Simulation summary

With AM05, we obtain for Co3Pd2Ni3 [P3m1, trigonal] a net magnetization of 0.98 μ_B/atom.

With rev-vdW-DF2+SOC, we obtain for U2Cu2In [P4/mbm] (remark: not the ground state) a net magnetization of 1.03 μ_B/atom.

Calculations on Tl2MnSiS4 [I-42m, tetragonal] (lattice fixed to that of Tl2MnSiSe4) with r2SCAN yield a net magnetization of 0.00 μ_B/atom.

With RS-DDH, we obtain for KFeF6 [R-3, rhombohedral] a net magnetization of 0.38 μ_B/atom.

With TM, we obtain for FePd6Ni [P4/mmm, tetragonal] a net magnetization of 0.74 μ_B/atom.

Calculations on CrBi4Te7 [C2/m, monoclinic] (+1.6% (010) biaxial strain) with r2SCAN yield a net magnetization of 0.33 μ_B/atom.

With vdW-DF2, we obtain for Hf4VSSe9 [P3m1] (on the lattice of Hf4ZrSSe9) a net magnetization of 0.07 μ_B/atom.

With GAM, we obtain for Co6Cu2FeNi [Amm2, orthorhombic] a net magnetization of 1.37 μ_B/atom.

With PBEsol, we obtain for NpAu2Sn2 [I4/mmm, tetragonal] (remark: not the ground state) a net magnetization of 0.85 μ_B/atom.

Calculations on FrCrS2 [R-3m, rhombohedral] with MS2 yield a net magnetization of 0.75 μ_B/atom.

Calculations on Fe6Cu3PdIr2 [P4/mmm, tetragonal] with BLYP yield a net magnetization of 1.29 μ_B/atom.

Calculations on CrPt2Cd [P4/mmm, tetragonal] ([110] axis strained uniaxially by -2.4%) with r2SCAN yield a net magnetization of 0.00 μ_B/atom.

Calculations on KMn2Br7 [Cmmm, orthorhombic] with r2SCAN (remark: not the ground state) yield a net magnetization of 0.80 μ_B/atom.

Calculations on CrPt4PdP [P4/mmm] with PBEsol yield a net magnetization of 0.46 μ_B/atom.

With PBEsol, we obtain for langasite-type Sr3Fe3Si2SbO14 (120° spin structure) a net magnetization of 0.00 μ_B/atom.

Calculations on C12H12Cl4CuN2 [P-1, triclinic] with LDA (remark: doubtful: the run may have ended in a false, metastable or unconverged electronic or spin state) yield a net magnetization of 0.00 μ_B/atom.

With r2SCAN, we obtain for GdBi2O4Cl [P4/mmm] (-3% biaxial strain in the (001) plane) a net magnetization of 0.88 μ_B/atom.

With LDA, we obtain for LaFeO3 [P4/mbm, tetragonal] a net magnetization of 0.62 μ_B/atom. Measurements on LaFeO3 (orthorhombic perovskite, Pnma) find a saturation moment per atom of 0.0088 μB (single crystal, in a saturating field, weak ferromagnetic moment of canted antiferromagnet).

Calculations on Rb3OsS4 [I4/mmm, tetragonal] with TASK yield a net magnetization of 0.13 μ_B/atom.

Calculations on Li2MnSiSe4 [I-42m, tetragonal] (+1.5% (001) biaxial strain) with PBEsol yield a net magnetization of 0.62 μ_B/atom.

With PBEsol, we obtain for Ni3Au4 [I4/mmm] (+1.2% uniaxial strain along [100]) a net magnetization of 0.13 μ_B/atom.

With LDA, we obtain for ZrIrCo4 [F-43m, cubic] a net magnetization of 0.92 μ_B/atom.

Calculations on Ni5Mn2Sb [I4/mmm, tetragonal] with LDA yield a net magnetization of 0.00 μ_B/atom.

With r2SCAN, we obtain for InNi4 [Immm, orthorhombic] (spins antiparallel between neighbouring (010) planes) a net magnetization of 0.00 μ_B/atom.

With HSE06, we obtain for oxyvanite (V3O5) (pressure: 7.5 GPa) a net magnetization of 0.62 μ_B/atom.

Calculations on L12 PtNi3 [Pm-3m, cubic] with r2SCAN yield a net magnetization of 0.71 μ_B/atom. When it is measured, the saturation moment per atom is 0.415 μB (Cu3Au type, 0 K, ordered state).

Calculations on CrFBr2 [Immm] with rev-vdW-DF2 yield a net magnetization of 0.75 μ_B/atom.

With r2SCAN, we obtain for FeCoAl [P3m1, trigonal] a net magnetization of 1.01 μ_B/atom.

With LDA, we obtain for MnNi5Al [P4/mmm, tetragonal] (remark: not the ground state) a net magnetization of 0.00 μ_B/atom.

Calculations on Ag3MnF7 [Cm, monoclinic] with MS-PBEl yield a net magnetization of 0.27 μ_B/atom.

With PBEsol, we obtain for La2TbAg [I4/mmm, tetragonal] a net magnetization of 1.52 μ_B/atom.

Calculations on Mn2Rh3As [P-3m1, trigonal] (lattice fixed to that of Mn2Rh3Sb) with vdW-DF-C09 yield a net magnetization of 1.61 μ_B/atom.